compound; space group; case; functional; work function [eV]; experimental value
ordered In₀.₅Al₀.₅As; No. 164; (10-10) surface, 10.0 Å film; r²SCAN; 5.28; -
Hf3CN2; Immm; (001) surface, 19.3 Å film; r²SCAN+SOC; 2.75; -
MgGeN2; R-3m; (11-20) surface, 4.4 Å film; PBEsol; 4.25; -
silver; No. 225; (111) surface, 12.0 Å film; revPBE; 4.31; work function = 4.5 eV (single crystal, (111) face, 298 K, UPS secondary electron cutoff)